NbAs (space group I41md), dilute Ga solute by DFT-r2SCAN (remark: it replaces As) => heat of solution ΔH_sol at the solubility limit 1.33 eV, ΔV 1.2 Å³ per solute atom